| crystal | system | method | remark | result |
|---|---|---|---|---|
| P_Ni in δ-Ni2Si(100) (Ni-terminated, 4.4 Å below the surface) | cell edges b₀ < a₀ < c₀ | rev-vdW-DF2 | - | height h of P above the top atoms of the bare surface -4.19 Å; distance of P from the ideal lattice position 0.41 Å; shortest P–Ni distance 2.25 Å; shortest P–Si distance 2.58 Å; net charge on phosphorus (Bader partitioning) -0.40 e; Δr_max (host atoms) 0.25 Å |
| P in place of one Ti atom 4.5 Å below the Si-terminated C49-TiSi2(021) surface | axes a < c < b, P relaxes off the site | rev-vdW-DF2 | the real surface would probably be partly covered by its own adatoms; metastable, as a structure with a displaced host atom lies over 1 eV lower | height h of P above the top atoms of the bare surface -4.77 Å; distance of P from the ideal lattice position 0.85 Å; shortest P–Si distance 2.36 Å; shortest P–Ti distance 2.60 Å; net charge on phosphorus (Bader partitioning) -1.05 e; Δr_max (host atoms) 0.23 Å |
| substitutional P at a site 3.1 Å below the W(100) surface | - | rev-vdW-DF2 | - | height h of P above the top atoms of the bare surface -3.33 Å; distance of P from the ideal lattice position 0.26 Å; shortest P–W distance 2.59 Å; net charge on phosphorus (Bader partitioning) -0.77 e; Δr_max (host atoms) 0.08 Å |